First-principles data

Cr₂B (dichromium boride) (space group I4/mcm), dilute substitutional hafnium on the chromium site by DFT (r2SCAN) => heat of solution at saturation 2.63 eV, change of volume 9.9 Å³ per solute atom
(0 0 1)-oriented AgCd₂InS₄ surface (space group I4̄2m), a half layer of Cd termination above 2 S, from the bulk band edges by hybrid DFT (HSE06) => ionization energy 5.97 eV
CaLu1.5Al0.5O4 (space group Pnma), random alloy by DFT (r2SCAN) => energy of formation -3.50 eV/atom
Hf2Au (space group I4/mmm), (103) surface, ending in Hf2Au over Hf2Au by DFT (r2SCAN) => tensile surface stress averaged over directions 2.5 N/m
Ba₂EuReO₆ (space group Fm3̄m) by DFT (r2SCAN) => energy of formation -2.76 eV/atom
Ru₂Al₃ (space group I4/mmm), paired Al-on-Ru and Ru-on-Al antisites, charge: 0 by DFT (r2SCAN) => energy to exchange two nearby atoms 2.51 eV
(0 0 1)-oriented PbSnTe₂ surface (space group P4/mmm), SnTe termination above PbTe, from the bulk band edges by hybrid DFT (HSE06) => ionization energy 4.19 eV
ZnTe (zinc telluride), diffusion of interstitial cobalt, zinc-blende, +1 charge state, unpaired electrons: 2 by hybrid DFT (HSE06) (remark: The search reached its limit of time before it had tried every likely hop, so a lower path is likelier than usual; this method missed its lab check) => migration barrier (in all three dimensions) 0.36 eV
(101̄0)-oriented La₃NiAlS₇ surface (space group P6₃), a half layer of Ni termination above S by DFT (r2SCAN) => outer atoms move out from slab middle (Ni) -0.63 Å
cubic yttrium(III) oxide, germanium-silicon pair (Ge_Y–Si_Y) by DFT (r2SCAN) (remark: the host may rearrange around Ge_Y–Si_Y(+4)) => transition level above valence band (+4/+3) -0.43 eV
majindeite (Mg₂Mo₃O₈), substitutional chromium on the magnesium site, 2b position, fractional coordinates 1/3, 2/3, 0.44 by r2SCAN with HSE06 band edges (remark: further charges may be stable) => zero phonon line (hole capture at charge 0) 2.34 eV, relaxation energy (hole capture at charge 0) 0.23 eV, mean phonon energy (hole capture at charge 0) 81 meV, lower bound on the Huang Rhys factor (hole capture at charge 0) 2.9, classical barrier to nonradiative capture (hole capture at charge 0) 4.83 eV, emission peak if radiative (hole capture at charge 0) 2.11 eV
(1 1 1)-oriented GaV₃O₈ surface (space group Cm), O termination above V (out of GaV), O and VO and, on the other side, O termination above Ga (out of GaV), O and V by r2SCAN+U => mean surface energy 0.70 J/m², mean tensile surface stress averaged over directions -0.5 N/m
alpha-Al2O3 (space group R-3c), Ca on Al's site next to interstitial Cu by hybrid DFT (HSE06) => binding energy (positive if they attract) (Fermi level at mid-gap) 0.68 eV, binding energy (positive if they attract) (between neutral defects) 7.40 eV
KNa2P3O9 (space group P-1), Tb on Na's site, site 2i at 0.23 0.93 0.83 by r2SCAN with HSE06 band edges (remark: further charges may be stable) => unpaired electrons outside 4f shells (charge +2) 0.00, unpaired electrons outside 4f shells (charge +1) 1
(1 0 0)-oriented triclinic Mn₄Al₁₁ surface, Al termination above 2 Al by DFT (r2SCAN) => work function 4.35 eV
LaSi₂P₆ (space group Cmc2₁), lanthanum-site vacancy, at (0, 0.31, 0.98), Wyckoff 4a by hybrid DFT (HSE06) (remark: further charges may be stable) => transition level above valence band (+1/0) 0.07 eV, transition level below conduction band (+1/0) 1.38 eV, transition level above valence band (0/-3) 1.11 eV, transition level below conduction band (0/-3) 0.35 eV
ZnBe₃Te₄ (space group P4̄3m), substitutional lithium on the zinc site, at the allowed chemical potentials that minimize its formation energy by r2SCAN with HSE06 band edges => formation energy with Fermi level in mid gap -0.14 eV
wurtzite GaN (space group P63mc), K on Ga's site by r2SCAN with HSE06 band edges => transition level above valence band (+1/0) 0.89 eV, transition level below conduction band (+1/0) 2.31 eV, transition level above valence band (-1/-2) 1.75 eV, transition level below conduction band (-1/-2) 1.44 eV
Ca₄As₃ (space group Pbam), substitutional nitrogen on the arsenic site, on the 8i (0.16, 0.18, 0.23) site by r2SCAN+rVV10 with HSE06 band edges (remark: further charges may be stable) => transition level above valence band (+2/0) 0.22 eV, transition level below conduction band (+2/0) 0.90 eV, transition level above valence band (0/-1) 1.05 eV, transition level below conduction band (0/-1) 0.07 eV
ZrSi2O6 (space group C2/c), interstitial Zr by r2SCAN with HSE06 band edges => transition level above valence band (+4/+3) 2.77 eV, transition level below conduction band (+4/+3) 4.01 eV, transition level above valence band (+3/+2) 3.87 eV, transition level below conduction band (+3/+2) 2.92 eV, transition level above valence band (+2/+1) 4.74 eV, transition level below conduction band (+2/+1) 2.04 eV
(1 0 5)-oriented Y₅PdAl₄ surface (space group P4/mmm), Y₅PdAl₄ termination above Y₅PdAl₄ by DFT (r2SCAN) => surface energy 1.07 J/m2
(2 0 1)-oriented La₆Ti₃O₅Se₉ surface (space group C2/m), O termination above La, a half layer of Se and La and, on the other side, a half layer of Se termination above Ti, 2 Se and TiSe by DFT (r2SCAN) => mean surface energy 0.74 J/m², mean tensile surface stress averaged over directions 0.8 N/m
ICl₃ (iodine trichloride) (space group P2₁/c) by r2SCAN+rVV10 => calculated band gap 2.11 eV
HgCd3Cl8 (space group R-3m), Hg on Cd's site, in equilibrium with the phases into which the crystal would decompose by r2SCAN+rVV10 with HSE06 band edges (remark: further charges may be stable) => formation energy with Fermi level at valence band top (charge 0) 0.09 eV
monoclinic zirconium oxide (space group P2₁/c), chlorine-vacancy pair (Cl_O–V_O) by DFT (r2SCAN) (remark: Cl_O–v_O(+5) may not be converged; the host may rearrange around Cl_O(+3)) => binding energy (positive if they attract) (Cl_O(+3) + v_O(+2) → Cl_O–v_O(+5)) -0.25 eV
(0001)-oriented hexagonal GST-147 surface (space group P3̄m1), Te termination above Sb, Te and Ge, from the bulk band edges by r2SCAN+rVV10 => electron affinity 4.25 eV
LaCuSe₂ (space group P2₁/c), copper on the lanthanum site, at the allowed chemical potentials that minimize its formation energy by r2SCAN with HSE06 band edges => formation energy with Fermi level in mid gap 0.97 eV
CaCN2 (space group R-3m), interstitial Ca by r2SCAN with HSE06 band edges (remark: further charges may be stable) => transition level above valence band (+2/+1) 2.49 eV, transition level below conduction band (+2/+1) 2.33 eV, transition level above valence band (+1/0) 3.03 eV, transition level below conduction band (+1/0) 1.79 eV
ZnInGeAs₃ (space group Cm), arsenic-site vacancy, 2a site at x = 0.51, y = 0, z = 0.23, growth conditions giving the lowest defect formation energy by r2SCAN+rVV10 with HSE06 band edges (remark: further charges may be stable) => formation energy with Fermi level in mid gap 2.06 eV
(1 3 1)-oriented Mn₅B₆ surface (space group Cmmm), B termination above Mn₂B₂ by DFT (r2SCAN) => surface energy 2.28 J/m2
MgZn₃Se₄ (space group I4̄2m), substitutional aluminum on the magnesium site, at the allowed chemical potentials that minimize its formation energy by r2SCAN with HSE06 band edges => formation energy with Fermi level at valence band top (charge +1) -1.74 eV, formation energy with Fermi level at valence band top (charge 0) 0.91 eV
InNbO₄ (indium niobate) (space group P2/c), native oxygen interstitial by hybrid DFT (HSE06) => transition level above valence band (+2/+1) 1.12 eV, transition level below conduction band (+2/+1) 3.75 eV, transition level above valence band (+1/0) 1.28 eV, transition level below conduction band (+1/0) 3.59 eV, transition level above valence band (0/-2) 2.88 eV, transition level below conduction band (0/-2) 2.00 eV